{"formula": "rhombohedral Ga3Co8Mn4Ge", "sg": "R-3m, no. 166", "xc": "DFT-r2SCAN", "g(E_F) [per eV per atom]": 0.53}
{"formula": "orthorhombic CrNaRb2OF5", "sg": "Fmm2, no. 42", "xc": "r2SCAN+U", "magnetization [T]": 0.16}